{"compound": "La₂Pt₃Ge (010)", "space_group": "Pmm2, orthorhombic", "system": "LaPtGe termination above LaPt₂ and, on the other side, LaPt₂ termination above LaPtGe", "method": "r2SCAN", "avg. surface energy γs [J m⁻²]": 1.24, "average isotropic surface stress (positive = tensile) [N/m]": 1.3}
{"compound": "B8 MgTe", "system": "Li substituting for Mg (LiMg)", "method": "HSE06", "(0/-) thermodynamic transition level above the valence band edge [eV]": 0.02, "(0/-) thermodynamic transition level below the conduction band edge [eV]": 1.49}
{"compound": "Sr₃P₆O₆N₈", "space_group": "P-3, trigonal", "system": "Li substituting for Sr (LiSr), 2d position, fractional coordinates 1/3, 2/3, 0.12", "method": "r2SCAN with HSE06 band edges", "remark": "further charges may be stable", "(0/-) thermodynamic transition level above the valence band edge [eV]": 0.76, "(0/-) thermodynamic transition level below the conduction band edge [eV]": 5.25}
{"compound": "MgGa₂SiAs₄", "space_group": "I-42m, tetragonal", "system": "Ga vacancy (VGa), growth conditions giving the lowest defect formation energy", "method": "r2SCAN with HSE06 band edges", "remark": "further charges may be stable", "formation energy with the Fermi level at midgap [eV]": 2.41}
{"compound": "Tl₃BS₃", "space_group": "P2₁/m, monoclinic", "system": "S-on-B antisite defect (SB)", "method": "r2SCAN with HSE06 band edges", "ZPL of the conduction-band-to-defect transition (initial charge state 0) [eV]": 0.99, "relaxation energy for electron capture in charge state 0 [eV]": 0.38, "average phonon energy for electron capture in charge state 0 [meV]": 28, "classical barrier for nonradiative electron capture in the 0 charge state [eV]": 0.25, "Eem (radiative e⁻ capture, initial charge 0) [eV]": 0.61, "emission linewidth at 300 K for electron capture by the 0 charge state [eV]": 0.35}
{"compound": "Zn2SnSiP4", "space_group": "I-4", "system": "Sn vacancy", "method": "r2SCAN with HSE06 band edges", "remark": "further charges may be stable", "ZPL of the conduction-band-to-defect transition (initial charge state +1) [eV]": 1.09, "relaxation energy for electron capture in charge state +1 [eV]": 0.48, "average phonon energy for electron capture in charge state +1 [meV]": 26, "Huang–Rhys factor S (lower bound, electron capture, q = +1)": 18.1, "classical barrier for nonradiative electron capture in the +1 charge state [eV]": 0.20, "Eem (radiative e⁻ capture, initial charge +1) [eV]": 0.62}
{"compound": "MgHgO2", "space_group": "R-3m", "system": "(11-20) surface, ending in MgHgO2 over MgHgO2, from the bulk band edges", "method": "HSE06", "conduction band minimum below the vacuum level [eV]": 3.3}
{"compound": "defect chalcopyrite ZnGa₂Se₄ (100)", "system": "half a plane of Se termination above ZnGa₂", "method": "r2SCAN", "surface energy per unit area [J m⁻²]": 0.5}
{"compound": "K2CuF4", "space_group": "Cmce", "system": "(001) surface, ending in F over K2CuF2", "method": "r2SCAN", "sphere-integrated magnetic moment of the topmost copper atoms [Bohr magnetons]": 0.75}
{"compound": "AgAlSiSe4", "space_group": "I-4", "system": "Mg on Al's site", "method": "r2SCAN+rVV10 with HSE06 band edges", "(0/-) thermodynamic transition level above the valence band edge [eV]": 0.17, "(0/-) thermodynamic transition level below the conduction band edge [eV]": 2.77}
{"compound": "CaSb₂O₄ (401)", "space_group": "C2/m, monoclinic", "system": "Sb (out of CaSb) termination above O (out of SbO₂), O, SbO (out of SbO₂), Ca (out of CaSb) and O, from the bulk band edges", "method": "HSE06", "VBM depth below vacuum [eV]": 5.4}
{"compound": "Ge", "system": "Ga at a substitutional site neighboring the O interstitial (Ga_Ge–Oᵢ)", "method": "HSE06", "remark": "at or just beyond a band edge in HSE06", "(+/-) thermodynamic transition level above the valence band edge [eV]": -0.09, "(+/-) thermodynamic transition level below the conduction band edge [eV]": 0.84}
{"compound": "BaP₁₀ (011)", "space_group": "Cmc2₁, orthorhombic", "system": "2 P termination above 2 P and Ba, from the bulk band edges", "method": "r2SCAN", "VBM depth below vacuum [eV]": 5.0}
{"compound": "CaSc₂TiO₆", "space_group": "R3, rhombohedral", "system": "O vacancy (VO), 9b position, fractional coordinates 0.08, 0.71, 0.28", "method": "r2SCAN with HSE06 band edges", "remark": "further charges may be stable", "300 K emission peak width (FWHM) for capture of a VBM hole by the +1 charge state [eV]": 0.64}
{"compound": "monoclinic HfO2", "space_group": "P21/c", "system": "F on O's site next to Sr on Hf's site", "method": "r2SCAN", "remark": "the host may rearrange around F_O–Sr_Hf(+1); the host may rearrange around Sr_Hf(0)", "binding energy Eb for F_O⁺ + Sr_Hf⁰ → (F_O–Sr_Hf)⁺ (> 0 is attractive) [eV]": 0.64}
{"compound": "Er₃CuSnS₇ (11-20)", "space_group": "P6₃, hexagonal", "system": "Er termination above Er and 3 S, from the bulk band edges", "method": "r2SCAN", "remark": "4f levels left out", "VBM depth below vacuum [eV]": 4.5}